Computed values

cubic Y2O3 [Ia-3], Zn on Y's site, charge +2, spin 3/2, on the Y site with 6 O at a mean 2.28 Å, about C3 symmetry, nucleus: Zn with 3 O at 1.94 Å, part of the defect, 2.91 Å from the atom with the most spin | r2SCAN on HSE06 geometries (remark: a lower, rearranged state exists; the ground state is unsure) | quadrupole coupling eQVzz/h of ⁶⁷Zn 58.8 MHz | net spin on the atom (in its Voronoi cell) -0.004 electrons
zincblende SiC, Zn_{Si} defect, 3C polytype, charge 0, spin 1, about C3v symmetry, nucleus: Zn with 4 C at 1.96 to 2.09 Å, part of the defect, 2.08 Å from the atom with the most spin | PBEsol on HSE06 geometries | quadrupole coupling eQVzz/h of ⁶⁷Zn -36.6 MHz | net spin on the atom (in its Voronoi cell) 0.151 electrons